Simulation summary

Task: estimate the r2SCAN meta-GGA result for Pd4 Sc5 Si6 in #71.
Answer: mean interband ε2 from 800 to 2500 nm 24

Q: What does r2SCAN meta-GGA give for palladium(III) oxide in #65?
A: The mean interband ε2 from 800 to 2500 nm is 14.